Simulation summary

unsupported (111) nanosheet comprising 6 cationic layers of m-ZrO2 (P21/c), bare slab, 2 La_Zr + 1 V_O per 49 Å² cell, La in the 2nd cation layer; r²SCAN on r²SCAN+rVV10 geometries (remark: the same calculation in r2SCAN+rVV10 missed its lab check); segregation energy E_seg relative to the centre of the film (negative if favourable) -0.646 eV per La